DFT results

According to HSE06 + Boltzmann transport with a constant mean free path, tetragonal La5Cu4As4O4Cl2 [I4/mmm] (cell and coordinates from the r²SCAN meta-GGA) (remark: not checked against measurements) has a Δρ_⊥/ρ_0 (orbital, averaged over three axes, Bλ = 100 T·nm) of 6.2 %, a Δρ_⊥/ρ_0 (orbital, averaged over three axes, Bλ = 1000 T·nm) of 180 %, an orbital Δρ/ρ (B ∥ I, three-axis average, Bℓ = 100 T nm) of 8.5 % and an orbital Δρ/ρ (B ∥ I, three-axis average, Bℓ = 1000 T nm) of 33 %.